## Heusler ZrCo2Al
r2SCAN meta-GGA results
a-axis lattice constant: 6.044 angstrom
measured: a = 6.081 Å (L2_1 (Heusler))

## Fe6SnSi in P4/mmm, Mn substituting for Fe (8-fold site), 1 in 24
DFT (PBEsol) results
a-axis lattice constant: 3.973 angstrom
lattice constant c: 5.943 angstrom
mean distance between the dopant and its 8 nearest neighbours: 2.407 angstrom
relative variation of the volume per atom: -0.166 %